Calculated properties

With HSE06, we obtain for MgCO<sub>3</sub>·5H<sub>2</sub>O (P-1) a theoretical smallest direct band-gap energy E<sub>g</sub>,dir of 6.72 eV. With r2SCAN, we obtain for RbSrLuTeO<sub>6</sub> (F-43m) a modulus of elasticity in shear of 86.6 GPa and an E of 217 GPa. Calculations on the manganese aluminum fluoride MnAlF<sub>7</sub> (P2<sub>1</sub>/c) with r2SCAN+U yield a density of 3.47 g cm⁻³ and an energy relative to competing phases of 12 meV per atom. With r2SCAN, we obtain for Mn3O2S (C2/m) a density of 4.25 g cm⁻³ and a cohesive energy of the solid of 4.63 eV atom⁻¹.